First-principles data

Crystal & Space group & Case & Theory & Vacuum work function [eV] \\
\hline
O4 Ta1 Ti1 & I41md & (110) facet, slab thickness = 4.8 Å & PBE & 4.13 \\